a-InGaZnO<sub>4</sub> (low density, 5.24 g/cc), O atom (bonded to 1 In, 1 Ga and 2 Zn; 2.68 Å from the defect) at an O vacancy (charge +2; the missing O was bonded to 1 In, 2 Ga and 1 Zn; nearest metals Ga at 1.9 Å, Ga at 2.0 Å, Zn at 2.1 Å, In at 2.5 Å and Zn at 3.7 Å) | HSE06 on r²SCAN geometries (remark: such values missed their lab check; a learned potential made the glass; includes a lasting rearrangement of the glass) | quadrupole coupling C_Q of ¹⁷O 2.38 MHz